1. ScZr3N4 (space group #221): DFT-r2SCAN E_f -2.0 eV atom⁻¹
2. CuV6O15 (space group #1): r2SCAN+U E_f -2.2 eV atom⁻¹
3. CsGdZnO3 (space group Cmcm): DFT-r2SCAN E_f -2.4 eV atom⁻¹
4. Ca2NiPd2 (space group #64): DFT-r2SCAN E_f -0.5 eV atom⁻¹